Computed values

rev-vdW-DF2//r2SCAN+rVV10 run on α-AlF3(11-20), ligand transfer F* + Hacac → acac* + HF, which hands acac to a top Al atom (originally bonded to 5 F), 1.39 nm² cell (remark: r2SCAN+rVV10 missed its lab check on barriers; a lower path may exist; the saddle may be that of another motion) finished: activation energy from the adsorbed state = 0.88 eV, energy of the transition state relative to the isolated reactants = -1.23 eV, barrier for the reverse step, starting from the adsorbed products = 0.91 eV
r2SCAN on r2SCAN+rVV10 geometries run on amorphous phase of La₂Si₂O₇, reaction Si-O + H2 → Si-H + H-O of one molecule with one Si-O bond, bond with the minimum transition-state energy among those sampled (remark: barely checked against measurements; a learned potential made the glass; probably about 0.2 eV too low, to judge by coupled cluster on molecules; the search is unsure in glasses with a metal; the attacked bond doesn't fully break) finished: activation energy relative to the molecule's lowest-energy state next to the bond = 1.31 eV
HSE06-D3(BJ)//r2SCAN+rVV10 with a CCSD(T) cluster correction run on Si(100)-2×1 fully terminated by H–Si–Si–H dimers, reaction Si-H* + Al(OMe)3 → Si-Al(OMe)2* + MeOH (ligand exchange on a hydrogen-ended surface), 1.18 nm² supercell (remark: not checked against measurements) finished: activation energy from the adsorbed state = 1.13 eV, ΔE‡ relative to separated reactants = 0.51 eV, ΔE‡_rev (adsorbed products → TS) = 1.11 eV, overall energy barrier including desorption (largest rise from any state to a subsequent one) = 1.21 eV
r2SCAN on r2SCAN+rVV10 geometries run on amorphous phase of SnO₂, reaction Sn-O + NH3 → Sn-NH2 + H-O of one molecule with one Sn-O bond, for a single typical 2.12 Å bond, target Sn 6-fold coordinated by O, leaving O 4-fold by Sn at 95°, 100° and 117° to the bond (remark: barely checked against measurements; a learned potential made the glass; other bonds change too; probably about 0.2 eV too low, to judge by coupled cluster on molecules; the search is unsure in glasses with a metal; includes the molecule's move from another atom, where it may react more easily) finished: activation energy relative to the molecule's lowest-energy state next to the bond = 0.88 eV
RPBE//r2SCAN+rVV10 run on hydroxylated monoclinic HfO2(-111), with 2.3 terminal OH and 2.3 bridging OH per nm², reaction O-H* + InMe3 → O-InMe2* + CH4 (first ligand exchange), 1.31 nm² cell (remark: r2SCAN+rVV10 missed its lab check on barriers) finished: activation energy from the adsorbed state = 0.77 eV, apparent activation energy (TS relative to the separated reactants) = 1.10 eV, ΔE‡_rev (adsorbed products) = 1.76 eV, overall energy barrier including desorption (largest rise from any state to a later one) = 1.10 eV
r2SCAN+rVV10 run on bare Ta(110), etch step CH3F(g) → CH3 (on 3 Ta) + F (on 3 Ta) (CH3F breaking its C-F bond), 1.23 nm² cell (remark: not checked against measurements) finished: activation energy from the adsorbed state = 0.44 eV, energy of the transition state relative to the isolated reactants = -0.03 eV, activation barrier in the reverse direction = 3.87 eV, max_(i<j) (Ej − Ei) along the reaction path = 0.44 eV
r2SCAN+rVV10 run on amorphous In2O3, reaction In-O + NH3 → In-NH2 + H-O of one molecule with one In-O bond, at one 2.16 Å bond picked as typical, with the attacked In bonded to 6 O, and the leaving O to 4 In at angles of 100°, 110° and 127° to the bond (remark: barely checked against measurements; a learned potential made the glass; other bonds change too; probably about 0.2 eV too low, to judge by coupled cluster on molecules; the search is unsure in glasses with a metal; includes the molecule's move from another atom, where it may react more easily) finished: activation energy relative to the molecule's lowest-energy state next to the bond = 0.50 eV
RPBE//r2SCAN+rVV10 run on amorphous SiO₂ slab carrying 4.1 F atoms per nm² of surface, etch step (*O)SiF3 + NF3(g) → *ONF2 + SiF4(g) (NF3 breaking the last Si-O back bond; once the site has reacted with 1 HF), at the Si atom initially coordinated to three F at 1.56, 1.57 and 1.57 Å and one O at 1.61 Å, breaking the 1.61 Å bond, 1.45 nm² supercell (remark: r2SCAN+rVV10 missed its lab check on barriers; a lower path may exist; one patch of a glass that a learned potential made; one site of one small amorphous model; the surface is metastable, as it has a lower form) finished: activation energy from the adsorbed state = 2.29 eV, E(TS) − E(separated reactants) = 2.41 eV, ΔE‡_rev (adsorbed products → TS) = 2.36 eV, overall energy barrier (largest increase from any state to a subsequent one, including desorption) = 2.41 eV
rev-vdW-DF2//r2SCAN+rVV10 run on dimerized Si₀.₅Ge₀.₅(100)-(2×1) with all dimer atoms singly capped by chlorine, etch step H(g) → H (on the site's neighbour Si), with the surface's Ge-Si parted (the first reaction of H• near the Ge-Si back bond of (*Si)2(*SiCl)GeCl), near the site: one Si that starts bonded to Si at 2.34, Ge at 2.39, Ge at 2.40 and Ge at 2.40 Å, 1.22 nm² cell (remark: r2SCAN+rVV10 missed its lab check on barriers; another bond may react more easily; one random arrangement of the alloy; semilocal DFT tends to lower or remove radicals' barriers; the saddle may be that of another motion) finished: activation energy from the adsorbed state = 0.01 eV, E(TS) − E(separated reactants) = -0.07 eV, backward activation energy Ea,b = 1.29 eV, effective activation energy Ea,eff (greatest rise from any state to any later state) = 0.01 eV
RPBE//r2SCAN+rVV10 run on fluorinated monoclinic ZrO₂(1̄11) (F: 18.0 nm⁻²), etch step HF(g) → F (on 1 Zr) + H (on 1 O), with the surface's Zr-F and Zr-F formed, and O-Zr and Zr-F parted (HF splitting its H-F bond, starting over Zr and O), 1.33 nm² surface cell (remark: not checked against measurements; a higher saddle may lie on the way; the saddle covers only a later part of the step; the surface is metastable, as it has a lower form) finished: activation energy from the adsorbed state = 0.92 eV, E(TS) − E(separated reactants) = 0.93 eV
rev-vdW-DF2//r2SCAN+rVV10 run on GaN(101̄0) surface passivated with one fluorine atom on every top-layer gallium and one hydrogen atom on every top-layer nitrogen, etch step *GaF + *NH + HCl(g) → *GaF-Cl + *NH-H (HCl splitting its H-Cl bond over GaF and NH), 0.99 nm² surface cell (remark: not checked against measurements) finished: activation energy from the adsorbed state = 1.90 eV, E(TS) − E(separated reactants) = 1.48 eV, backward activation energy Ea,b = 0.47 eV
rev-vdW-DF2//r2SCAN+rVV10 run on clean TiN(100), reaction SiMe3(NHSiMe3) → SiMe3* + NHSiMe3* (dissociative adsorption), 1.16 nm² surface cell (remark: r2SCAN+rVV10 missed its lab check on barriers; crowded by its periodic images; its electronic state is in doubt) finished: activation energy from the adsorbed state = 0.49 eV, apparent activation energy (TS relative to the separated reactants) = -0.28 eV, ΔE‡_rev = 0.00 eV, ΔE‡_overall, largest rise from any state to a subsequent one = 0.49 eV